Ba3Cu2O5, (010) film, about 8 Å thick (on the ordered crystal's own axes), with Ca for the outermost Ba by DFT (r2SCAN) -> magnetic moment 0.10 μB/atom
NbMnFeAl [F$\bar{4}$3m], (110) slab, 8.3 Å film by DFT-LDA -> magnetic moment 0.42 μB/atom
MnNi$_3$ [I4/mmm] by DFT-LDA (remark: not the ground state) -> magnetic moment 0.74 μB/atom [measured: Ni0.75Mn0.25 (Pm-3m): saturation moment per atom = 1.02 μB (atomically ordered)]
Fe$_2$Co$_3$, (0001)-oriented slab, about 8 Å thick ({111} on the underlying cubic axes), with Pd for the outermost Co by DFT (r2SCAN) -> magnetic moment 2.00 μB/atom
NiAu2, (001) film, about 13 Å thick, with Cu for the outermost Au by DFT-LDA -> magnetic moment 0.07 μB/atom
La$_2$CrFeB$_8$ [Amm2] by DFT (r2SCAN) -> magnetic moment 0.17 μB/atom
LiTbSe$_2$ [R$\bar{3}$m], (10$\bar{1}$0) slab, 4.7 Å film by DFT (PBEsol) -> magnetic moment 1.50 μB/atom
CsAgRuBrCl$_5$ [P1] by TASK -> magnetic moment 0.22 μB/atom
Fe$_6$Co [R$\bar{3}$m], (0001) slab, 5.7 Å film by BEEF-vdW -> magnetic moment 2.50 μB/atom
LiUN$_2$ [I4$_1$/amd], (001) slab, 8.3 Å film by PBEsol+D3(BJ) -> magnetic moment 0.25 μB/atom
UPt [Cmcm], (001) slab, 7.9 Å film by PBEsol+SOC -> magnetic moment 0.58 μB/atom
MoMn$_2$B$_4$ [Immm], (100) slab, 4.5 Å film by hybrid DFT (HSE06) -> magnetic moment 0.81 μB/atom
TiCo4Cu [F-43m] by DFT (r2SCAN) (remark: doubtful) -> magnetic moment 0.92 μB/atom
Cr$_2$TeO$_6$, (001)-oriented slab, about 9 Å thick by hybrid DFT (HSE06) -> magnetic moment 0.44 μB/atom
Mn2CoZn, (110) film, about 8 Å thick by HSE12s -> magnetic moment 2.52 μB/atom
RbCrVCl6, (11-20) film, about 9 Å thick, with I for the outermost Cl by hybrid DFT (HSE06) -> magnetic moment 0.67 μB/atom
tolbachite (CuCl$_2$), freestanding sheet, 3 layers by DFT-LDA -> magnetic moment 0.33 μB/atom
TlCrO$_2$Cl$_2$ [Pmm2] by rVV10 -> magnetic moment 0.50 μB/atom
CrMn$_2$Si [P4/mmm], (110) slab, 3.9 Å film by WC (remark: doubtful) -> magnetic moment 0.58 μB/atom
TlCoCl$_3$ [P6$_3$/mmc], (10$\bar{1}$0) slab, 5.9 Å film by DFT (r2SCAN) -> magnetic moment 0.60 μB/atom
CrSiTe$_3$ [R$\bar{3}$], freestanding sheet, 2 layers by rSCAN -> magnetic moment 0.60 μB/atom
Fe$_5$Al$_6$ [Immm] by MGGAC -> magnetic moment 0.72 μB/atom
TbNi2B2C [I4/mmm] by hybrid DFT (HSE06) -> magnetic moment 1.08 μB/atom
BaMoF$_6$, (11$\bar{2}$0)-oriented slab, about 11 Å thick (on the ordered crystal's own axes) by DFT (r2SCAN) -> magnetic moment 0.25 μB/atom